DFT results

third transition state in the aqueous cleavage of the Si-Si bond of SiH2(OH)-SiH2SiH3 (a cluster model of silicon) by F⁻, 3 further explicit waters, etchant at 1 mol/L, associative path; at this point: H transfer
functional: B3LYP-D4/C-PCM
Si(central)–Si(leaving) bond length: 4.157 Å
modulus of the imaginary frequency ω_i: 542 cm⁻¹

second transition state in the aqueous oxidation of the Si-Si bond of Si(OH)3-SiH3 (a cluster model of silicon) by H2O2 with HCl, 3 further explicit waters, etchant at 1 mol/L, its parts already together, multistep oxidation; at this point: H transfer
functional: B3LYP-D4/C-PCM
Si(central)–Si(leaving) bond length: 2.349 Å
modulus of the imaginary frequency ω_i: 172 cm⁻¹

the second intermediate in the aqueous cleavage of the Si-Si bond of SiH2(OH)-Si(SiH3)2GeH3 (a cluster model of SiGe) by OH⁻, 3 further explicit waters, etchant at 1 mol/L, associative path; at this point: with the bond broken and a new group on the center
functional: B3LYP-D4/C-PCM
Si(central)–Si(leaving) bond length: 4.145 Å

the intermediate in the aqueous oxidation of the Si-Si bond of Si(SiH3)F2-SiH3 (a cluster model of silicon) by H2O2 with NH3, 3 further explicit waters, etchant at 1 mol/L, its parts already together, multistep oxidation; at this point: adduct
functional: B3LYP-D4/C-PCM
Si(central)–Si(leaving) bond length: 2.369 Å
new Si–O bond length: 1.831 Å
∠(new ligand–central atom–leaving group): 87 °